NaGaS2 (P-3m1, trigonal) by PET-OMat-S (machine-learned potential) → G_VRH 25.53 GPa, VRH-averaged elastic modulus E 66.03 GPa, elastic modulus C11 108.0 GPa, elastic modulus C12 46.17 GPa, elastic modulus C13 19.43 GPa, elastic modulus C33 97.91 GPa
Cd5ZnSSe5 (R3, rhombohedral), (0001) plane strained biaxially by -1% by HSE12s (remark: without LO-TO splitting) → highest optical phonon frequency at Γ 276 1/cm
marcasite FeTe2 (Pnnm), at 4.5 GPa by PET-OMAD-S (machine-learned potential) (remark: without LO-TO splitting) → highest optical phonon frequency at Γ 287 1/cm
In2Ga3As5 (Imm2, orthorhombic) by PET-OMat-S (machine-learned potential) → formation energy per atom -0.28 eV/atom